{"formula": "rhombohedral WLu₃Y₃O₁₂", "sg": "R3", "xc": "HSE06", "remark": "doubtful: it includes the strain energy of another functional's geometry", "ΔH_mix relative to Y₆WO₁₂ (R-3) and Lu₆WO₁₂ (R-3) [meV atom⁻¹]": 1.036}